Computed values

We ran r²SCAN on Sr2Mg5Zn5 in Pmmm and found that its energy width ΔE of the hyperbolic window is 0.00 eV and its average interband contribution to Im(ε) in the 800–2500 nm range is 26.
We ran r²SCAN on ScNb₂Al in P4/mmm and found that its energy width ΔE of the hyperbolic window is 0.00 eV and its average interband contribution to Im(ε) in the 800–2500 nm range is 54.